Calculations on W2AuAl5 [P4/mmm] ((001) plane strained biaxially by +1.5%) with DFT-r2SCAN yield a computed band gap of 0.00 eV.

Calculations on a two-dimensional structure of Bi3InTe6 with HSE06@PBE yield a computed band gap of 0.91 eV.